Calculated properties

Within HSE06 ΔSCF on r2SCAN+rVV10 geometries, a C atom (in a molecule with no bond to the surface; bonded to 2 H and 2 C; one of 2 alike) of intact adsorbed BuOH on amorphous SiO2 with 4.1 OH per nm² (coverage 0.69 per nm²) (remark: its lab check passed, but had no case like this; one small patch, and a learned potential made the glass; the surface is metastable, as it has a lower form) is found to have a core-level C 1s binding energy (from the vacuum level of the adsorbate-free surface, calibrated to one measured line) of 289.72 eV.

An In atom (neighbours O at 2.05, 2.11 and 2.18 Å; nearest metal Zn at 3.30 Å; 2.51 Å from the defect) with the most spin in its sphere at an O vacancy holding one H (charge 0; as H on metal; the missing O was bonded to 3 In and 1 Ga; nearest metals Ga at 1.9 Å, In at 2.3 Å, In at 2.5 Å, In at 2.8 Å and In at 2.9 Å) in InGaZnO4 in a low-density amorphous state at 5.53 g/cm³ was studied in LAK on r2SCAN geometries (remark: not checked against measurements; a learned potential made the glass; the isotropic part lacks core polarization; this form is never the stable one in HSE06), where its isotropic ¹¹⁵In hyperfine coupling equals 5717 MHz, its principal ¹¹⁵In hyperfine value (smallest in size) equals 5602 MHz, its principal ¹¹⁵In hyperfine value (middle in size) equals 5607 MHz and its principal ¹¹⁵In hyperfine value (largest in size) equals 5941 MHz.